Simulation summary

We ran r²SCAN on Hf3Ti2Zn3 in Immm and found that its local magnetic moment on Ti is 0.57 μB.
When Fe(SO4)2 in C2/m is calculated with HSE06, the calculated band gap in one spin channel is 8.45 eV.
We ran r²SCAN on Ti2Nb3Si4 in P21/c and found that its ħω_p is 2.87 eV, its Fermi velocity vF (rms) is 3.68 ×10⁵ m/s, its product of resistivity and mean free path is 23.2 ×10⁻¹⁶ Ω m², its minimum plasma frequency is 2.70 eV, its ωp,max is 3.05 eV and its product of resistivity and electron mean free path along the most favourable axis is 20.6 ×10⁻¹⁶ Ω m².
We ran r²SCAN on Ba2MgB2S6 in R-3m and found that its ρ_calc is 3.43 g/cm3.
We ran r2SCAN+rVV10 shifted to the HSE06 gap on C10H12CuN2O8S2 in P21/c and found that its n(589 nm) at 3° from the a axis is 1.61, its n (E ∥ b, λ = 589 nm) is 1.67 and its n(589 nm) nearly ⊥ ab is 1.78.
We ran r2SCAN+rVV10 on CdIrCl6 in C2 and found that its ħω_p is 1.07 eV, its Fermi velocity vF (rms) is 1.37 ×10⁵ m/s, its product of resistivity and mean free path is 62.7 ×10⁻¹⁶ Ω m², its minimum plasma frequency is 0.90 eV, its ωp,max is 1.21 eV and its product of resistivity and electron mean free path along the most favourable axis is 50.7 ×10⁻¹⁶ Ω m².
We ran r²SCAN on Sc5RhZn4 in P4/mmm and found that its L* value is 74, its color coordinate a* is 1, its b* value is 3 and its C* is 3.
When Ag5PTe6 in C2/m is calculated with r2SCAN+rVV10, the nearest-neighbour bond length d(Ag–Te) is 2.79 Å and the nearest-neighbour bond length d(P–Te) is 2.80 Å.
When Cs2MnI5 in P4/mmm is calculated with HSE06, the max abs(m) in Mn atomic spheres is 4.38 μB.
When Pd12ZnBi3 in P4/mmm is calculated with r²SCAN, the mean Pd Bader volume is 16.4 Å³, the mean Zn Bader volume is 11.7 Å³ and the mean Bi Bader volume is 18.5 Å³.
When Mg2VNi9 in P4/mmm is calculated with r²SCAN, the d ln μ/d ln V of the magnetic moment μ is 1.13 and the bulk modulus (K) is 173 GPa.
We ran r²SCAN on Ca2Pd4InAs3 in P-4m2 and found that its volume per atom is 20 Å3/atom.
When La2As in I4/mmm is calculated with r2SCAN+rVV10, the bulk modulus is 63 GPa.
We ran r2SCAN+U on Ba2BiPuO6 in C2/m and found that its volume per atom is 17 Å3/atom.
We ran r²SCAN on Mg4Au3Ga in P4/mmm and found that its bulk modulus is 79 GPa.
We ran r2SCAN+rVV10 on C15H13F in Cc and found that its shear modulus of elasticity is 4.0 GPa, its Young's modulus E is 10.8 GPa, its Poisson ratio is 0.34, its ρ_calc is 1.33 g/cm3, its bulk modulus (K) is 11.2 GPa and its universal anisotropy index A^U is 1.2.